Simulation summary

tin disulfide (No. 166)
functional: PET-OMAD-S+D3(BJ) (machine-learned potential)
E − E_1T: -0.24 meV/atom